Computed values

Compound, System, Functional, Remark, Result
bare (0001) face of ruthenium, "reaction C6H5S* + H2O → PhSH + OH* at a full inhibitor layer of benzenethiol (bound by PhSH → C6H5S* + ½ H2; 1.9 per nm²), 1.57 nm² periodic slab, gas held at 10 Pa", transition-state theory on r2SCAN+rVV10, this method missed its lab check on layers' densities and losses, base-10 logarithm of the product desorption rate constant in s⁻¹ at 250 °C -11.3; log10 of the reactive sticking probability at 250 °C -34.2
a-HfO2 slab with 6.7 surface OH per nm², "reaction O-H* + Hf(MeCp)2Me2 → O-Hf(MeCp)2Me* + CH4 (Hf(MeCp)2Me2 = dimethylbis(methylcyclopentadienyl)hafnium) at a full inhibitor layer of acetylacetone (enol) (bound by Hacac + OH* → C5H7O2* + H2O; 3.3 per nm²), supercell area of 1.19 nm²", rev-vdW-DF2//r2SCAN+rVV10, "not checked against measurements; from a constrained structure, not a true saddle; one patch of a glass that a learned potential made", "transition-state energy relative to the separated reactants 3.11 eV; ΔE‡ (from the adsorbed state) 3.75 eV; TS energy on the inhibited surface relative to that on the uninhibited surface, each at its best site 3.40 eV"
bare Cu(111), "reaction Hf(MeCp)2Me2 → Hf(MeCp)2Me* + Me* (Hf(MeCp)2Me2 = dimethylbis(methylcyclopentadienyl)hafnium) at a full inhibitor layer of butanethiol (bound by BuSH → C4H9S* + ½ H2; 6.1 per nm²), 1.48 nm² cell", rev-vdW-DF2//r2SCAN+rVV10, "not checked against measurements; a product has no bond to the surface, and might desorb; a surface atom is drawn up, over an unknown barrier", "final-state energy with products adsorbed, relative to reactants at infinite separation 1.95 eV"
"TiN(111), with a full layer of O in the places of the next N, and H on one O in three", "reaction Ru(tmm)(CO)3 → Ru(tmm)(CO)2* + CO (Ru(tmm)(CO)3 = tricarbonyl(trimethylenemethane)ruthenium) at a full inhibitor layer of 3-hexyne (bound by hexyne + H* → C6H11*; 3.1 per nm²), less one molecule per cell,, 1.62 nm² cell, gas at 10 Pa", transition-state theory on r2SCAN+rVV10, "not checked against measurements; a spectator ligand has slipped on or left its metal; from a constrained structure, not a true saddle; the true top may be higher; with estimated vibrations", "Arrhenius activation energy of the reaction from the adsorbed state at 250 °C 2.91 eV; log10 of the prefactor of the reaction from the adsorbed state in s⁻¹ at 250 °C 13.3; common logarithm of the forward reaction rate coefficient (per second, from the adsorbed state) at 250 °C -14.7; log10 of the reactive sticking probability at 250 °C -29.1"
bare (110) face of tungsten, "MoO2Br2 adsorbed on a full inhibitor layer of butanethiol (bound by BuSH → C4H9S* + ½ H2; 6.1 per nm²), less one molecule per cell,, supercell area of 1.48 nm²", optB88-vdW//r2SCAN+rVV10, "not checked against measurements; it binds more strongly between the inhibitors; the adsorbed precursor is ionized, so this holds only at about one per cell; the reference layer relaxed to a lower form", molecular adsorption energy (negative if bound) -1.13 eV
bare (110) face of molybdenum, "MoF6 adsorbed on a full inhibitor layer of bis(dimethylamino)dimethylsilane (bound by SiMe2(NMe2)2 → SiC6H17N2* + ½ H2; 2.0 per nm²), less one molecule per cell,, 1.54 nm² periodic slab, gas held at 10 Pa", transition-state theory on optB88-vdW//r2SCAN+rVV10, not checked against measurements; with estimated vibrations, "log10 of the equilibrium site occupancy (fraction of sites) by the intact molecule at 400 °C, neglecting reactions 0.0"
"model Ru native oxide: disordered RuO2 overlayer on Ru(0001), 3.8 OH per nm²", "reaction C2H3O2* + H2O → AcOH + OH* at a full inhibitor layer of acetic acid (bound by AcOH + OH* → C2H3O2* + H2O; 3.8 per nm²), 1.57 nm² periodic slab, gas held at 10 Pa", transition-state theory on r2SCAN+rVV10, this method missed its lab check on layers' densities and losses; a structure isn't fully relaxed; its electronic state is in doubt; one patch of a glass that a learned potential made; other bonds change too; with estimated vibrations, "decadic logarithm of the reverse reaction rate constant, k in s⁻¹, at 250 °C 10.9; Arrhenius activation energy for desorption of the gaseous product at 250 °C 1.05 eV; log10(A_des / s⁻¹) for the gaseous product at 250 °C 18.0; base-10 logarithm of the product desorption rate constant in s⁻¹ at 250 °C 7.9"
hydrogen-terminated silicon (110) surface with one H atom on each topmost Si, "methoxo(methyl)bis(methylcyclopentadienyl)hafnium adsorbed, supercell area of 1.25 nm²", transition-state theory on ωB97M-V//r2SCAN+rVV10, not checked against measurements, log10 of the molecular desorption rate constant in s⁻¹ at 150 °C 10.8; log10 of the molecular desorption rate constant in s⁻¹ at 250 °C 12.3
"NH2/NH-terminated amorphous Si3N4 (4.3 NH2/nm², 4.3 NH/nm²)", "reaction [C2H3O2]* + MoCp2H2 → H* + [C2H3O2]MoH(C5H5)2 (MoCp2H2 = bis(cyclopentadienyl)dihydridomolybdenum) at a full inhibitor layer of acetic acid (bound by AcOH + NH2* → C2H3O2* + NH3; 4.3 per nm²), less one molecule per cell,, 1.16 nm² periodic slab, gas held at 10 Pa", transition-state theory on HSE06-D3(BJ)//r2SCAN+rVV10, not checked against measurements; its edge-sharing tetrahedra may be unusually reactive; one patch of a glass that a learned potential made; the slab has a lower form; with estimated vibrations, Arrhenius activation energy for desorption of the gaseous product at 250 °C 1.16 eV; base-10 logarithm of the product desorption rate constant in s⁻¹ at 250 °C 8.5
"methylated amorphous SiO2 (a model of SiOCH), with 2.8 Si-CH3 and 1.4 OH per nm², carrying the product of O-H* + Ru(dmpd)2 → O-Ru(dmpd)* + Hdmpd", "reaction Ru(dmpd)* + H2 → RuH* + Hdmpd, 1.45 nm² periodic slab, gas held at 10 Pa", transition-state theory on optB88-vdW//r2SCAN+rVV10, not checked against measurements; a spin crossing wasn't calculated; one patch of a glass that a learned potential made; the precursor's own reaction is doubtful; the slab may have a lower form, "Arrhenius activation energy of the reaction from the adsorbed state at 250 °C 0.30 eV; common logarithm of the forward reaction rate coefficient (per second, from the adsorbed state) at 250 °C 9.6; decadic logarithm of the reverse reaction rate constant, k in s⁻¹, at 250 °C 12.2; log10 of the one-way (forward) rate per site in s⁻¹ at 250 °C, with no reverse reaction 3.3"
wurtzite CoO(0001) with 5.7 bridging OH per nm² (a model of cobalt's native oxide), "reaction O-H* + HfCl4 → O-HfCl3* + HCl at a full inhibitor layer of (dimethylamino)trimethylsilane (bound by SiMe3(NMe2) + H* → SiC3H9* + C2H7N; 2.8 per nm²), less one molecule per cell,, 1.40 nm² cell", r2SCAN+rVV10, not checked against measurements, E(separated products) − E(separated reactants) -1.73 eV